Calculated properties

an O dangling bond (backed by one Si) with F in place of the O near the interface of SiO2 on Si0.75Ge0.25(001) strained to Si (5.4 Å into the amorphous SiO2 from interface 1) was studied in DFT-HSE06 (remark: one site in one model; not checked against measurements), where its passivation ΔE referenced to molecular F<sub>2</sub> and O<sub>2</sub>, midgap Fermi level of Si<sub>0.75</sub>Ge<sub>0.25</sub>, negative if exothermic equals -2.98 eV.